First-principles data

HSE06 predicts that Ni₄MnY₂As₃ (No. 115) has a calculated band gap of 0.0 eV. PBEsol+SOC predicts that ReCl6 (P-31m) (+2% biaxial strain in the (0001) plane, other dimensions held) has a net moment of 0.1 μB/atom. LDA gives Zr₃PbBa₂O₉ (No. 5) ((100)-plane biaxial strain: +1.2%) a hole mass (harmonic mean over directions) of 1.391 m_e. optB88-vdW predicts that W₃Ta₂C₂N₃ (No. 38) ((010)-plane biaxial strain: -3%) has a density of states within about 0.2 eV of the Fermi level of 0.197 states/eV per atom. HSE06 predicts that WIr (Cmmm) (+4.5% shear strain between [001] and [100]) has a density of states within about 0.2 eV of the Fermi level of 0.529 states/eV per atom, a mean Fermi velocity of 4.854 10⁵ m/s, an energy relative to the unstrained cell of 18.24 meV/atom and a shear stress of 8.623 GPa. PBEsol gives Li₄Pd (No. 71) a lowest optical phonon at the zone centre (negative if imaginary) of 92.39 cm⁻¹. LDA predicts that V4GaC2As (P-6m2) (remark: doubtful: it includes the strain energy of another functional's geometry) has an energy of formation of -0.6 eV/atom. rVV10 predicts that C₆H₅FN₂ (No. 2) (at a pressure of 1.5 GPa) (remark: doubtful) has a hole mass (harmonic mean over directions) of 4.317 m_e.